First-principles data

Q: What does DFT-r2SCAN give for tetragonal Cr2 In1 Pd9 (space group P4/mmm)?
A: The first-neighbor distance r(Pd–Pd) is 2.74 Å, the Cr–Pd nearest-neighbor distance is 2.75 Å and the Pd–In nearest-neighbor distance is 2.78 Å.

Q: What does r2SCAN+rVV10 give for monoclinic Br8 In2 Rb1 U1 (space group P2/m)?
A: The U–Br nearest-neighbor distance is 2.79 Å, the In–Br nearest-neighbor distance is 2.86 Å and the Rb–Br nearest-neighbor distance is 3.30 Å.

Q: What does r2SCAN+rVV10 give for monoclinic Sb3 Se7 Y10 (space group C2/m)?
A: The Y–Se nearest-neighbor distance is 2.87 Å and the Y–Sb nearest-neighbor distance is 2.96 Å.

Q: What does DFT-r2SCAN give for rhombohedral Ag1 Sr1 Zn2 (space group R3m)?
A: The first-neighbor distance r(Zn–Zn) is 2.60 Å, the Ag–Zn nearest-neighbor distance is 2.64 Å and the Sr–Ag nearest-neighbor distance is 3.20 Å.

Task: estimate the DFT-r2SCAN result for YCu2Zn4 (space group I4/mmm).
Answer: first-neighbor distance r(Cu–Cu) 2.50 Å, first-neighbor distance r(Zn–Zn) 2.51 Å and Y–Zn nearest-neighbor distance 2.82 Å

Q: What does DFT-r2SCAN give for orthorhombic N3 Nb1 Th1 (space group Cmcm)?
A: The Nb–N nearest-neighbor distance is 1.91 Å and the Th–N nearest-neighbor distance is 2.44 Å.

Task: estimate the DFT-r2SCAN result for Y3AlGe2 (space group Pnma).
Answer: Al–Ge nearest-neighbor distance 2.53 Å and Y–Ge nearest-neighbor distance 2.89 Å

Q: What does DFT-r2SCAN give for monoclinic As4 Ni1 Pd3 Ti1 Zr2 (space group Pm)?
A: The Ni–As nearest-neighbor distance is 2.40 Å, the Pd–As nearest-neighbor distance is 2.47 Å, the Ti–As nearest-neighbor distance is 2.54 Å and the Zr–As nearest-neighbor distance is 2.73 Å.

Q: What does r2SCAN+rVV10 give for monoclinic Br4 I2 Np1 Tl2 (space group C2/m)?
A: The Np–Br nearest-neighbor distance is 2.75 Å, the Np–I nearest-neighbor distance is 2.99 Å and the Tl–Br nearest-neighbor distance is 3.38 Å.

Q: What does r2SCAN+rVV10 give for RbCdAsCl6 (space group P312)?
A: The As–Cl nearest-neighbor distance is 2.51 Å, the Cd–Cl nearest-neighbor distance is 2.62 Å and the Rb–Cl nearest-neighbor distance is 3.23 Å.

Task: estimate the DFT-r2SCAN result for MoFe4Pt (space group F-43m).
Answer: first-neighbor distance r(Fe–Fe) 2.37 Å, Mo–Fe nearest-neighbor distance 2.79 Å and Fe–Pt nearest-neighbor distance 2.80 Å

Task: estimate the r2SCAN+U+rVV10 result for triclinic Br6 Cs1 Sr1 Ti1 (space group P1).
Answer: Ti–Br nearest-neighbor distance 2.57 Å, Sr–Br nearest-neighbor distance 3.07 Å and Cs–Br nearest-neighbor distance 3.43 Å